Computed values

formula & space group & case & measured & functional & remark & result \\
\hline
NaMnAs & P4/nmm & - & - & r2SCAN+rVV10 & - & net magnetic moment 0.00 μB/atom \\
O$_{5}$RuV & Pnma, orthorhombic & - & - & r2SCAN+rVV10 & - & net magnetic moment 0.00 μB/atom \\
K2SrTc2O5F2 & I4/mmm & - & - & r²SCAN & - & formation energy -2.38 eV/atom \\
thorium protactinium gold arsenide (Th2PaAuAs2) & P-3m1, #164 & (01-11) slab & - & r2SCAN+rVV10 & - & surface energy 1.34 J/m2 \\
F$_{7}$Na$_{2}$Os & P2$_{1}$/c, monoclinic & - & - & r²SCAN & the magnetic order is undecided & net magnetic moment 0.05 μB/atom \\
Ti3W4B8 & Imm2 & - & - & r²SCAN & - & density 10.79 g/cm³; energy above competing phases 12 meV/atom; cohesive energy 7.13 eV/atom; states at Fermi level 0.26 per eV per atom \\
Ca$_{2}$GeP$_{4}$Pt & P$\bar{1}$, triclinic & - & - & r²SCAN & - & formation energy -0.84 eV/atom \\
AlGaMnSeTe$_{3}$ & P1, triclinic & - & - & r2SCAN+rVV10 & - & shear modulus 19 GPa; Young's modulus 47 GPa \\
Pd$_{3}$Si$_{5}$Sr & R3m, rhombohedral & - & - & r²SCAN & - & density 5.34 g/cm³; cohesive energy 4.63 eV/atom; states at Fermi level 0.319 per eV per atom \\
Hf$_{2}$PtS$_{5}$ & P6$_{3}$/mmc, hexagonal & - & - & r2SCAN+rVV10 & - & net magnetic moment 0.00 μB/atom \\
YCoHfN3 & C2/m & - & - & r²SCAN & - & volume 11.4 Å³/atom \\
HfO$_{2}$ & P2$_{1}$/m, monoclinic & spin polarization neglected & HfO2 (monoclinic, P21/c): cohesive energy 7.6959 eV per atom (0 K); HfO2 (tetragonal, P42/nmc): density 10010 kg/m³ & r²SCAN & - & density 10.06 g/cm³; cohesive energy 7.79 eV/atom \\
O$_{5}$Sc$_{2}$Zn$_{2}$ & Pnnm, orthorhombic & - & - & r²SCAN & - & density 4.87 g/cm³; energy above competing phases 65 meV/atom; cohesive energy 5.61 eV/atom \\
Ga$_{2}$O$_{2}$Ti & P2/c, monoclinic & - & - & r²SCAN & - & volume 13.9 Å³/atom \\
MgRu$_{3}$Sb$_{3}$ & P$\bar{6}$m2, hexagonal & - & - & r2SCAN+rVV10 & - & calculated band gap 0.00 eV \\
Li$_{4}$Nb$_{2}$Ni$_{3}$O$_{16}$Pb$_{3}$ & C2/m, monoclinic & - & - & r2SCAN+U & - & shear modulus 61 GPa; Young's modulus 157 GPa \\